Zr2Rh6C (Fm-3m) / r²SCAN / shear modulus: 102 GPa / Young's modulus: 269 GPa / Poisson ratio: 0.31 / density: 10.5 g/cm³ / hydrostatic bulk modulus: 240 GPa / universal anisotropy index: 0.14
CaMg₉Rh₂ (I4₁/amd) / r²SCAN / states at the Fermi level per eV per atom of its element (Ca 3d): 0.60 / states at the Fermi level per eV per atom of its element (Rh 4d): 0.41
BiMnO₄ (I4₁md) / HSE06 / sizes of the largest moments within atomic spheres (Mn): 3.38 μB
ThO₂ (Fm-3m) / r²SCAN / mean Bader charge (Th): 2.77 e / mean Bader charge (O): -1.39 e
TlTaO₃ (P-31c) / r²SCAN+rVV10 / field gradient Vzz (Tl): -5.75 ×10²¹ V/m² / field gradient's asymmetry (Tl): 0.00 / field gradient Vzz (O): 1.48 ×10²¹ V/m² / field gradient's asymmetry (O): 0.29 / quadrupole coupling size (O): 0.918 MHz / highest NQR line (O): 0.271 MHz
YPd₅Al₂ (I4/mmm) / r²SCAN / permittivity at 633 nm (ε1): 2.2 / permittivity at 633 nm (ε2): 15
YZn₃ (Cmcm) / r²SCAN / states at the Fermi level: 0.47 per eV per atom
Mg₂Ir₃PtSi₄ (P-4m2) / r²SCAN / wavelength (dip in reflectance): 550 nm / reflectance (dip in reflectance): 53 %
ScRh₄Zn₈ (I4/mmm) / r²SCAN / elastic constant (C11): 240 GPa / elastic constant (C12): 54.9 GPa / elastic constant (C13): 84.5 GPa / elastic constant (C33): 245 GPa / elastic constant (C44): 67.7 GPa / elastic constant (C66): 22.5 GPa
cubic perovskite CsSnBr₃ / r²SCAN+rVV10 / gap slope with pressure: -252 meV/GPa / calculated gap slope with log volume: 6.00 eV / calculated least direct gap slope with log volume: 6.00 eV / hydrostatic bulk modulus: 23.8 GPa
ZnCrSnF₆ (Cc) / r²SCAN+U / mean electron mass: 1.40 m_e
NbPd₅Cu₂ (I4/mmm) / r²SCAN (remark: metallic, and in good metals electrons carry most of the heat) / bulk over shear modulus: 2.58 / longitudinal sound speed: 5.14 km/s / transverse sound speed: 2.60 km/s / mean sound speed: 2.91 km/s / Debye temperature: 358 K / minimum lattice thermal conductivity: 0.98 W/(m K)
Cs₃Pb₂(CO₃)₃I (C2/m) / r²SCAN / electron mass (along b): 0.97 m_e / electron mass (along c): 4.7 m_e
MnSn₂O₆ (P4₂/mnm) / r²SCAN+U / mean Bader charge (Mn): 2.08 e / mean Bader charge (Sn): 2.62 e / mean Bader charge (O): -1.22 e
Mn3Pd12Au (P4/mmm) / r²SCAN / energy of formation: -0.29 eV/atom
AuSn4As3 (R3m) / r²SCAN+rVV10 / energy of formation: 0.00 eV/atom